the reaction CH3CCH* → CH2CCH* + H* on Al-terminated θ-CuAl2(001) | r²SCAN+rVV10//rev-vdW-DF2 (remark: not checked against measurements) | surface reaction energy ΔE, each adsorbate in its own cell: 0.37 eV
the reaction Ta((CH3)3CN)* → Ta(CH3C(CH2)(CH3)N)* + H* on Si-terminated TaSi2(10-12) | rev-vdW-DF2 (remark: this method puts whole depositions too far uphill) | surface reaction energy ΔE, each adsorbate in its own cell: -0.03 eV
reaction Ru(Cp)* → Ru(cyclo[CCHCHCHCH])* + H* on Ru(0001) | RPBE//rev-vdW-DF2 (remark: this method puts whole depositions too far uphill) | surface reaction energy ΔE, each adsorbate in its own cell: 0.57 eV
bare molybdenum(110), reaction [C8H17S]* + MoCl5 → Cl* + [C8H17S]MoCl4* at a full inhibitor layer of 1-octanethiol (bound by OctSH → C8H17S* + ½ H2; 5.9 per nm²), less one molecule per cell,, cell footprint 1.54 nm² | rev-vdW-DF2//r²SCAN+rVV10 (remark: not checked against measurements; the reference layer relaxed to a lower form) | energy change of reaction from isolated reactants to adsorbed products: -3.69 eV | overall reaction energy, separated reactants to separated products: 0.99 eV
reaction Ti(N(CH3)2)2* → Ti(N(CH3)2)* + N(CH3)2* on N/Ti-terminated TiN(100) | optB88-vdW//rev-vdW-DF2 (remark: this method puts whole depositions too far uphill) | surface reaction energy ΔE, each adsorbate in its own cell: 1.69 eV
decomposition of surface-bound SiF₃ to surface-bound SiF₂ and fluorine adatom on Rh(111) | rev-vdW-DF2 (remark: not checked against measurements) | surface reaction energy ΔE, each adsorbate in its own cell: 1.01 eV
decomposition of SiHBr* into SiH* and Br* over the Mo/Si-terminated (110) facet of MoSi₂ in its tetragonal phase | RPBE//rev-vdW-DF2 (remark: not checked against measurements) | surface reaction energy ΔE, each adsorbate in its own cell: -0.28 eV
a-Al₂O₃ (7.2 OH/nm²), reaction Mo(CO)6 → Mo(CO)5* + CO at a full inhibitor layer of methanesulfonic acid (bound by MeSO3H + OH* → CH3SO3* + H2O; 3.6 per nm²), cell footprint 1.11 nm² | r²SCAN+rVV10 (remark: not checked against measurements; one patch of a glass that a learned potential made; the slab has a lower form) | energy change of reaction from isolated reactants to adsorbed products: 1.68 eV | overall reaction energy, separated reactants to separated products: 1.81 eV
splitting of surface-bound HBr into bromine and hydrogen adatoms on the Si-terminated (021) face of TiSi₂ in the C49 structure (a axis shortest, b axis longest) | RPBE//rev-vdW-DF2 (remark: not checked against measurements) | surface reaction energy ΔE, each adsorbate in its own cell: -1.42 eV
bare copper(111), reaction [CH3S]* + HfCl4 → Cl* + [CH3S]HfCl3 at a full inhibitor layer of methanethiol (bound by MeSH → CH3S* + ½ H2; 6.1 per nm²), less one molecule per cell,, cell footprint 1.48 nm² | r²SCAN+rVV10 (remark: not checked against measurements) | overall reaction energy, separated reactants to separated products: 0.61 eV
the reaction SiBr2Cl* → SiBr2* + Cl* on Si-terminated NbSi2(10-12) | r²SCAN+rVV10//rev-vdW-DF2 (remark: not checked against measurements) | surface reaction energy ΔE, each adsorbate in its own cell: -0.43 eV
decomposition of surface-bound CH₃CHCH₂ to surface-bound CH₃CHCH and hydrogen adatom on Ni(111) | RPBE//rev-vdW-DF2 (remark: not checked against measurements) | surface reaction energy ΔE, each adsorbate in its own cell: 0.00 eV
the reaction CNH2* → NH2* + C* on Al-terminated γ-TiAl(110) | rev-vdW-DF2 (remark: not checked against measurements) | surface reaction energy ΔE, each adsorbate in its own cell: -0.71 eV
dissociation step *CCHCHCC(C)O → *CCHCHC + *CCO on the (111) facet of Ir | RPBE//rev-vdW-DF2 (remark: not checked against measurements) | surface reaction energy ΔE, each adsorbate in its own cell: -0.43 eV
decomposition of chemisorbed or physisorbed CO₂ to surface-bound CO and O on Al/Co-terminated CoAl(110) | optB88-vdW//rev-vdW-DF2 (remark: not checked against measurements) | surface reaction energy ΔE, each adsorbate in its own cell: -1.48 eV
reaction Ti(cyclo[CCHCHCHCH])(N(CH3)2)3* → Ti(N(CH3)2)3* + cyclo[CCHCHCHCH]* on Al-terminated Al3Ti(110) | rev-vdW-DF2 (remark: this method puts whole depositions too far uphill) | surface reaction energy ΔE, each adsorbate in its own cell: -0.43 eV
bare tungsten(110), reaction Si(nPr)(OMe)3 → C6H15O3Si* + H* (by C-H scission; Si(nPr)(OMe)3 = trimethoxy(propyl)silane), cell footprint 1.13 nm² | r²SCAN+rVV10 (remark: not checked against measurements; other bonds change too) | reaction energy before product desorption, relative to the separated reactants, with the surface annealed: -3.48 eV
the reaction AlCl2F* → AlClF* + Cl* on Al-terminated Al3Ta(110) | rev-vdW-DF2 (remark: this method puts whole depositions too far uphill) | surface reaction energy ΔE, each adsorbate in its own cell: 0.58 eV
SiCl₂I₂(ads) → SiClI₂(ads) + Cl(ads) on Ni-terminated δ-Ni₂Si(100) (axes b < a < c) | rev-vdW-DF2 (remark: not checked against measurements; a bond is so stretched that an adsorbate may be little more than its pieces) | surface reaction energy ΔE, each adsorbate in its own cell: -1.59 eV
hydroxylated α-cristobalite SiO₂(101) (single silanols, 4.9 OH/nm²), reaction O-SiH(NMe2)2* + NH2 → O-SiH(NMe2)(NMeCH2)* + NH3 (hydrogen abstraction by a radical; following O-H* + SiH(NMe2)3 → O-SiH(NMe2)2* + HNMe2; the grafted Si is bonded to one O of the surface), calculated in a cell of 1.63 square nanometers | rev-vdW-DF2//r²SCAN+rVV10 (remark: not checked against measurements) | overall reaction energy ΔE (isolated reactants → isolated products): -0.78 eV | reaction energy ΔE_r before product desorption, referenced to the separated reactants: -0.95 eV | desorption energy of the gaseous byproduct: 0.17 eV
fragmentation of surface-bound SiH₂N(C(CH₃)(NCH(CH₃)₂))(CH(CH₃)₂) into the adsorbates N,N'-diisopropylacetamidinate and SiH₂ on the nickel/silicon-terminated (111) face of NiSi, iPr-amd: N,N'-diisopropylacetamidinate | optB88-vdW//rev-vdW-DF2 (remark: not checked against measurements) | surface reaction energy ΔE, each adsorbate in its own cell: -0.41 eV
Ru(0001) surface covered by disordered RuO₂ with 3.8 OH/nm² (Ru native-oxide model), reaction O-H* + Hf(NMe2)4 → O-Hf(NMe2)3* + HNMe2 (Hf(NMe2)4 = tetrakis(dimethylamido)hafnium) at a full inhibitor layer of aniline (bound by aniline + OH* → C6H6N* + H2O; 3.8 per nm²), less one molecule per cell,, cell footprint 1.57 nm² | r²SCAN+rVV10 (remark: not checked against measurements; its electronic state is in doubt; one patch of a glass that a learned potential made) | energy change of reaction from isolated reactants to adsorbed products: -1.50 eV | overall reaction energy, separated reactants to separated products: -0.94 eV
MoF₃(ads) → MoF₂(ads) + F(ads) on Si-terminated Mo₃Si(110) | optB88-vdW//rev-vdW-DF2 (remark: this method puts whole depositions too far uphill) | surface reaction energy ΔE, each adsorbate in its own cell: -0.08 eV
splitting of chemisorbed WF₃ into adsorbed WF₂ and a fluorine adatom on Si-terminated WSi₂(112) with the tetragonal structure | optB88-vdW//rev-vdW-DF2 (remark: this method puts whole depositions too far uphill) | surface reaction energy ΔE, each adsorbate in its own cell: -1.34 eV